HgBeO₂ (P2₁); r²SCAN+rVV10; calculated energy band gap: 1.7 eV